compound, symmetry, system, theory, remark, average DOS within approximately ±0.2 eV of the Fermi level [states/eV per atom]
InPdMg3, No. 12, "(100) facet, 10.2 Å film", SCAN+rVV10, doubtful, 0.368